Computed values

Calculations on orthorhombic Ni3Fr2Te4 (space group Fmmm, No. 69) with HSE06 yield a conduction-band effective mass of 0.59 m_e.

With PBEsol, we obtain for triclinic Au3AgC4N4S4 (space group P1, No. 1) a conduction-band effective mass of 0.51 m_e.

With r2SCAN, we obtain for monoclinic BiCaS2Br (space group C2/m, No. 12) a conduction-band effective mass of 0.41 m_e.

Calculations on BaSr3Zn3F14 (space group P31m) with PBEsol yield a conduction-band effective mass of 0.55 m_e.

With LDA, we obtain for trigonal In2Ca2S5 (space group P-3m1, No. 164) a conduction-band effective mass of 0.17 m_e.

Calculations on a freestanding sheet of triclinic InSb3S2Te4 (space group P1, No. 1) (2 ML) with rVV10 yield a conduction-band effective mass of 0.38 m_e.

Calculations on monoclinic PtSn2S2Se4 (space group Cm, No. 8) with GLLB-SC yield a conduction-band effective mass of 0.38 m_e.

Calculations on monoclinic AlGa4N3P2 (space group C2, No. 5) with PBEsol+D3 yield a conduction-band effective mass of 0.14 m_e.

Calculations on orthorhombic CuScSrSeTe2 (space group Cmcm, No. 63) with r²SCAN-L yield a conduction-band effective mass of 0.58 m_e.

Calculations on zinc-blende BePo (space group F-43m) with r2SCAN yield a conduction-band effective mass of 0.35 m_e.

With LDA (VWN), we obtain for a freestanding sheet of hexagonal ZrSe2 (space group P6_3mc, No. 186) (3 ML) (remark: doubtful: the gap is so narrow that the bands may be inverted) a conduction-band effective mass of 0.36 m_e.

With vdW-DF, we obtain for hexagonal B6P5N (space group P-62m, No. 189) a conduction-band effective mass of 0.22 m_e.

With r2SCAN, we obtain for monoclinic Sn2Ge3Se4Te (space group Cm, No. 8) (remark: doubtful) a conduction-band effective mass of 0.24 m_e.

Calculations on monoclinic Zn2SrCs2S4 (space group C2/m, No. 12) with optB88-vdW yield a conduction-band effective mass of 0.28 m_e.

With r2SCAN, we obtain for T-TaYO4 a conduction-band effective mass of 1.87 m_e.

With PBEsol, we obtain for orthorhombic CrInCs2I3Cl3 (space group Fmm2, No. 42) a conduction-band effective mass of 0.30 m_e.

Calculations on tetragonal Zr2SiGeO8 (space group I-4m2, No. 119) with r2SCAN (remark: doubtful) yield a conduction-band effective mass of 1.78 m_e.

With r²SCAN+rVV10, we obtain for tetragonal Al10As8BiP (space group P-4, No. 81) a conduction-band effective mass of 0.30 m_e.

With PBEsol, we obtain for orthorhombic ZnRb2Ge (space group Cmcm, No. 63) a conduction-band effective mass of 0.21 m_e.

With r2SCAN, we obtain for tetragonal Ga8P2As4BiSb (space group I-42m, No. 121) a conduction-band effective mass of 0.04 m_e.

Calculations on InSb3S6 (space group Cmc21) with LDA (remark: doubtful) yield a conduction-band effective mass of 0.33 m_e.

With r2SCAN, we obtain for a freestanding sheet of monoclinic Mo4WS4Se6 (space group Cm, No. 8) (2 ML) a conduction-band effective mass of 0.47 m_e.

With HSE06, we obtain for monoclinic CaRb2Br4 (space group C2/m, No. 12) a conduction-band effective mass of 0.36 m_e.

Calculations on orthorhombic Ge2Sn2Se3Te (space group Amm2, No. 38) with HISS (remark: doubtful: the k-points may have missed a band edge, or a crossing of bands) yield a conduction-band effective mass of 0.24 m_e.